Simulation summary

mBEEF gives a neutral vacant silver site (next to 10 Ag and 2 Cr) in CrAg8 [I4/mmm] (27-atom supercell, Cr-rich conditions) (remark: doubtful: it includes the strain energy of another functional's geometry) a formation energy of 0.81 eV. r²SCAN+rVV10 gives a neutral native potassium interstitial in K2Li2PbO4 [C2/m] (27-atom cell, chemical potentials of the pure elements) a formation energy of 1.87 eV. MS-B86bl predicts that a neutral native cesium interstitial in Cs2HgF6 [Fm-3m] (36-atom cell, chemical potentials of the pure elements) (remark: doubtful: it includes the strain energy of another functional's geometry) has a formation energy of -3.26 eV. LDA gives a neutral Sn-on-Sr antisite in SrSnSeTe [Pmm2] (32-atom cell, from the pure elements) (remark: doubtful: it includes the strain energy of another functional's geometry) a formation energy of 3.60 eV. r²SCAN+SOC gives a neutral niobium-on-tantalum antisite in TaNbPd [P4/nmm] (24-atom cell, chemical potentials of the pure elements) (remark: doubtful: it includes the strain energy of another functional's geometry) a formation energy of 0.09 eV. r²SCAN+D3(BJ)-ATM gives a neutral Hg interstitial in Pd5HgAs [P4/mmm] (28-atom cell, from the pure elements) a formation energy of 1.73 eV. r²SCAN gives a neutral vacant zinc site in MgCd2ZnO4 [P2/m] (32-atom cell, chemical potentials of the pure elements) a formation energy of 5.05 eV. r²SCAN gives a neutral vacant antimony site (site 1 of 2) in In2PSb [P-3m1] (36-atom cell, chemical potentials of the pure elements) a formation energy of 0.15 eV. LDA gives a neutral vacant palladium site (site 2 of 3) in Mg4NbPd5 [P4/mmm] (40-atom cell, chemical potentials of the pure elements) (remark: doubtful: it includes the strain energy of another functional's geometry) a formation energy of 2.56 eV. PBEsol gives a neutral P vacancy (4-fold site) in Ba3Cu4P4 [P-3m1] (33-atom cell, from the pure elements) a formation energy of 0.73 eV. HSE06 predicts that a neutral Al vacancy in K3AlO3 [C2/m] (28-atom cell, from the pure elements) (remark: doubtful: it includes the strain energy of another functional's geometry) has a formation energy of 11.05 eV. r²SCAN-L predicts that a neutral Ir-on-Ru antisite in TiRuIrSn [I-4m2] (32-atom cell, from the pure elements) (remark: doubtful: it includes the strain energy of another functional's geometry) has a formation energy of -0.16 eV.